DFT results

Within PBEsol on HSE06 geometries, Zn on Si's site next to interstitial H in diamond cubic Si [Fd-3m] (charge 0, spin 1/2, about C1 symmetry, nucleus: Si with 4 Si at 2.36 to 2.37 Å, 7.77 Å from the atom with the most spin) (remark: probably depends on the cell's size; the isotropic part lacks core polarization) is found to have a ²⁹Si isotropic hyperfine coupling constant of -5.95 MHz and an anisotropic part b of the silicon-29 hyperfine interaction (where A∥ = a + 2b) of -2.96 MHz.